DFT results

Task: estimate the Ziman's formula (on r2SCAN's electron-phonon coupling, with PBEsol's spin-orbit correction) result for NbW$_4$Ge$_2$Si$_8$ (space group #139) (spin-orbit: if heavy).
Answer: phonon-limited TCR at 300 K (r2SCAN, including any SOC correction) 0.396 % per K